pre-reactive complex for the protonolysis reaction NiCl2 + CH3OH → Ni(CH3O)Cl + HCl in the gas phase, triplet state by PW6B95-D3(BJ)//ωB97X-D3(BJ) (remark: not checked against measurements) -> relative enthalpy at 298 K (vs. separated reactants) -87.4 kJ mol⁻¹
reactant-side complex (Si(OCH3)3(CH2CH2CH3) + C6H5OH → Si(OCH3)2(OC6H5)(CH2CH2CH3) + CH3OH, gas phase), singlet; second reactant: a molecular model of a phenolic hydroxyl; surface modeled: an oxidised carbon mask, or a resist by PBE0-D3(BJ)//ωB97X-D3(BJ) (remark: not checked against measurements) -> relative enthalpy at 298 K (vs. separated reactants) -39.7 kJ mol⁻¹
reactant complex of the gas-phase abstraction Pt(CH3)2(cod) + CH3 → Pt(cyclo[CH2CH2CHCHCH2CHCHCH])(CH3)2 + CH4, doublet; cod: 1,5-cyclooctadiene by ωB97M-V//ωB97X-D3(BJ) (remark: not checked against measurements) -> relative enthalpy at 298 K (vs. separated reactants) -30.6 kJ mol⁻¹
intermediate of the gas-phase ligand exchange WF6 + Al(N(CH3)2)3 → W(N(CH3)2)F5 + Al(N(CH3)2)2F, singlet state, old and new bonds both present by PW6B95-D3(BJ)//ωB97X-D3(BJ) (remark: not checked against measurements) -> relative enthalpy at 298 K (vs. separated reactants) -123.2 kJ mol⁻¹
intermediate species in the vapor-phase ligand exchange of SiBr4 with AlH3 producing SiHBr3 and AlH2Br, singlet state, old and new bonds both present by PW6B95-D3(BJ)//ωB97X-D3(BJ) (remark: not checked against measurements) -> relative enthalpy at 298 K (vs. separated reactants) -9.6 kJ mol⁻¹
reactant complex of the gas-phase ligand exchange Ru(Me-amd)2(CO)2 + SiH2Cl2 → Ru(Me-amd)Cl(CO)2 + SiH2ClN(C(CH3)(NCH3))(CH3), singlet; Me-amd: N,N'-dimethylacetamidinate by PBE0-D3(BJ)//ωB97X-D3(BJ) (remark: not checked against measurements) -> relative enthalpy at 298 K (vs. separated reactants) -45.2 kJ mol⁻¹
pre-reactive complex in the gas-phase insertion reaction of MoO2F2 with SiF2 to give MoO2(SiF3)F, singlet spin state by ωB97M-V//ωB97X-D3(BJ) (remark: not checked against measurements) -> relative enthalpy at 298 K (vs. separated reactants) -30.3 kJ mol⁻¹
the reactant complex of the gas-phase ligand exchange VOCl3 + AlH3 → VH(O)Cl2 + AlH2Cl, singlet by PBE0-D3(BJ)//ωB97X-D3(BJ) (remark: not checked against measurements) -> relative enthalpy at 298 K (vs. separated reactants) -73.9 kJ mol⁻¹
complex of IrClF5 with SiH2ClF formed when IrF6 and SiH2Cl2 exchange ligands in the gas phase, on the quartet potential energy surface by r2SCAN-D4//ωB97X-D3(BJ) (remark: not checked against measurements; strong spin-orbit coupling is left out) -> relative enthalpy at 298 K (vs. separated reactants) -49.7 kJ mol⁻¹
intermediate of the gas-phase silylation Rh(cod)Cp + SiH4 → Rh(SiH3)(cod) + CpH, singlet, whose only reacting bonds are the old Rh-C and the new Rh-Si; cod: 1,5-cyclooctadiene by PW6B95-D3(BJ)//ωB97X-D3(BJ) (remark: not checked against measurements) -> relative enthalpy at 298 K (vs. separated reactants) 79.1 kJ mol⁻¹
product adduct of the vapor-phase abstraction step NbI5 + CH3 → NbI4 + CH3I, 2S+1 = 2 by ωB97M-V//ωB97X-D3(BJ) (remark: not checked against measurements) -> relative enthalpy at 298 K (vs. separated reactants) -164.1 kJ mol⁻¹
product adduct of the vapor-phase abstraction step TiCl4 + CH3 → TiCl3 + CH3Cl, 2S+1 = 2 by PW6B95-D3(BJ)//ωB97X-D3(BJ) (remark: not checked against measurements) -> relative enthalpy at 298 K (vs. separated reactants) -44.5 kJ mol⁻¹
reactant-side complex (HF + Si(OH)(OSiH3)3 → H2O + SiF(OSiH3)3, gas phase), singlet; second reactant: a molecular model of a lone silanol; surface modeled: silica by r2SCAN-D4//ωB97X-D3(BJ) (remark: not checked against measurements) -> relative enthalpy at 298 K (vs. separated reactants) -34.0 kJ mol⁻¹
pre-reactive complex in the gas-phase insertion reaction of BBr3 with SiH2 to give BBr2SiH2Br, singlet spin state by r2SCAN-D4//ωB97X-D3(BJ) (remark: not checked against measurements) -> relative enthalpy at 298 K (vs. separated reactants) -105.0 kJ mol⁻¹
an intermediate of the gas-phase ligand exchange MoO2F2 + AlH3 → MoH(O)2F + AlH2F, singlet, whose only reacting bonds are the old Mo-F and the new Mo-H, off the path by PW6B95-D3(BJ)//ωB97X-D3(BJ) (remark: not checked against measurements) -> relative enthalpy at 298 K (vs. separated reactants) -114.2 kJ mol⁻¹
pre-reactive complex for the protonolysis reaction Al(C2H5)3 + CH3OH → Al(C2H5)2(CH3O) + C2H6 in the gas phase, singlet spin state by PW6B95-D3(BJ)//ωB97X-D3(BJ) (remark: not checked against measurements) -> relative enthalpy at 298 K (vs. separated reactants) -81.6 kJ mol⁻¹